compound; system; theory; remark; vertical level above valence band of 4H-SiC (charge +2 to +1) [eV]; relaxation energy after the vertical transition (charge +2 to +1) [eV]; vertical level above valence band of 4H-SiC (charge +1 to +2) [eV]; relaxation energy after the vertical transition (charge +1 to +2) [eV]; mass-weighted displacement ΔQ between the charge states (+2/+1) [amu^½ Å]
a Si vacancy near the interface of SiO2 on 4H-SiC(1-100); 3.8 Å into the 4H-SiC from interface 2, at a site bonded to 4 C; HSE06; "one site in one model; the defect moves or rebonds away from this site; this method missed its lab check"; 1.59; 0.38; 0.82; 0.39; 0.8